Calculations on the (10-10) surface of 2H-CuScO2 with r²SCAN yield an electron affinity (semilocal DFT) of 2.48 eV and a semilocal ionisation potential IP = E_vac − EV of 5.06 eV.
Calculations on the (001) surface of CaFe2O4-type SrY2O4 with r²SCAN yield an electron affinity (semilocal DFT) of 1.32 eV and a semilocal ionisation potential IP = E_vac − EV of 5.61 eV.
Calculations on the (001) surface of NiAl2O4 (#74) with r2SCAN+U+rVV10 (remark: about 3.0 eV less on a face of like energy) yield an electron affinity (semilocal DFT) of 4.72 eV and a semilocal ionisation potential IP = E_vac − EV of 8.76 eV.
With r2SCAN+rVV10, we obtain for the (001) surface of KMgSb (#129) an electron affinity (semilocal DFT) of 0.67 eV and a semilocal ionisation potential IP = E_vac − EV of 2.40 eV.
With r2SCAN+rVV10, we obtain for the (001) surface of K2Mo2O7 (P-1) (remark: about 0.9 eV more on a face of like energy) an electron affinity (semilocal DFT) of 2.95 eV and a semilocal ionisation potential IP = E_vac − EV of 6.67 eV.
With r2SCAN+rVV10, we obtain for the (01-18) surface of CdInSbTe (#160) an electron affinity (semilocal DFT) of 4.51 eV and a semilocal ionisation potential IP = E_vac − EV of 5.02 eV.
Calculations on the (010) surface of wolframite-type ScTaO4 with r2SCAN+rVV10 yield an electron affinity (semilocal DFT) of 2.77 eV and a semilocal ionisation potential IP = E_vac − EV of 7.43 eV.
With r²SCAN, we obtain for the (100) surface of olivine Cd2GeO4 an electron affinity (semilocal DFT) of 4.43 eV and a semilocal ionisation potential IP = E_vac − EV of 6.19 eV.
With r2SCAN+rVV10, we obtain for the (0001) surface of Y3ZrO6 (#148) (remark: about 0.4 eV less on a face of like energy; the crystal distorts in a learned potential) an electron affinity (semilocal DFT) of 3.06 eV and a semilocal ionisation potential IP = E_vac − EV of 3.22 eV.
Calculations on the (11-20) surface of ZnTeF6 (R-3) with r2SCAN+rVV10 yield an electron affinity (semilocal DFT) of 3.63 eV and a semilocal ionisation potential IP = E_vac − EV of 7.58 eV.
With r2SCAN+rVV10, we obtain for the (100) surface of CsBiF6 (#225) an electron affinity (semilocal DFT) of 5.69 eV and a semilocal ionisation potential IP = E_vac − EV of 10.04 eV.
With r2SCAN+rVV10, we obtain for the (11-20) surface of CaP (P-62m) (remark: from the mean of two faces 0.5 eV apart) an electron affinity (semilocal DFT) of 1.16 eV and a semilocal ionisation potential IP = E_vac − EV of 1.75 eV.
With r2SCAN+U+rVV10, we obtain for the (110) surface of CrGeSbO6 (P42nm) an electron affinity (semilocal DFT) of 5.25 eV and a semilocal ionisation potential IP = E_vac − EV of 7.73 eV.
Calculations on the (0001) surface of TbH2Br (#166) with r2SCAN+rVV10 (remark: 4f levels left out) yield an electron affinity (semilocal DFT) of 3.44 eV and a semilocal ionisation potential IP = E_vac − EV of 5.43 eV.
Calculations on the (110) surface of Cd(IO3)F (#19) with r²SCAN yield an electron affinity (semilocal DFT) of 2.99 eV and a semilocal ionisation potential IP = E_vac − EV of 7.43 eV.
With r2SCAN+rVV10, we obtain for the (110) surface of MgAs2 (#98) an electron affinity (semilocal DFT) of 3.48 eV and a semilocal ionisation potential IP = E_vac − EV of 4.62 eV.
Calculations on the (010) surface of NiWO4 (#13) with r2SCAN+rVV10 yield an electron affinity (semilocal DFT) of 4.25 eV and a semilocal ionisation potential IP = E_vac − EV of 6.40 eV.
With r2SCAN+rVV10, we obtain for the (100) surface of CdVO3Cl (#62) an electron affinity (semilocal DFT) of 5.89 eV and a semilocal ionisation potential IP = E_vac − EV of 8.84 eV.
Calculations on the (010) surface of Na2Ca2(CO3)3 (Amm2) with r2SCAN+rVV10 (remark: a learned potential puts a cut that couldn't be used 0.09 J/m² lower) yield an electron affinity (semilocal DFT) of 0.23 eV and a semilocal ionisation potential IP = E_vac − EV of 5.55 eV.
With r2SCAN+rVV10, we obtain for the (111) surface of Zn3N2 (Ia-3) an electron affinity (semilocal DFT) of 3.89 eV and a semilocal ionisation potential IP = E_vac − EV of 4.02 eV.
With r2SCAN+rVV10, we obtain for the (010) surface of InAsSe3 (#36) an electron affinity (semilocal DFT) of 4.81 eV and a semilocal ionisation potential IP = E_vac − EV of 5.71 eV.
With r2SCAN+U+rVV10, we obtain for the (10-11) surface of SrMn2F6 (#162) an electron affinity (semilocal DFT) of 2.51 eV and a semilocal ionisation potential IP = E_vac − EV of 5.85 eV.
With r²SCAN, we obtain for the (110) surface of Sr2PaO4 (Pbam) an electron affinity (semilocal DFT) of 2.71 eV and a semilocal ionisation potential IP = E_vac − EV of 2.91 eV.
Calculations on the (0001) surface of SrGa2O4 (#182) with r2SCAN+rVV10 (remark: from the mean of two faces 0.3 eV apart; a learned potential puts a cut that couldn't be used 0.24 J/m² lower; the crystal distorts in a learned potential) yield an electron affinity (semilocal DFT) of 3.17 eV and a semilocal ionisation potential IP = E_vac − EV of 6.37 eV.